DFT results

Formula & Case & Method & Remark & Average anion displacement during polarization switching, measured against the cations [Å] & Effective charge per anion over the polarization reversal path [e] \\
\hline
Pca2_1 HfO2:(Al,Ti) with 6.25% Al and 3.12% Ti on the cation sublattice and 1.56% charge-compensating V_O on the O sublattice & zero stress, one Hf29Al2TiO63 SQS supercell, coherent switching path through the t-phase & r2SCAN+rVV10 & the tetragonal structure is distorted & 0.482 & -1.96 \\
polar orthorhombic (Pca21) ZrO2 with Sr on 3.12% of the cation sites and compensating vacancies on 1.56% of the O sites & (001) film at +3% biaxial strain, one quasi-random Zr31SrO63 cell, uniform polarization reversal with the polar and spacer layers swapping roles & r2SCAN+rVV10 & - & 0.442 & -1.83 \\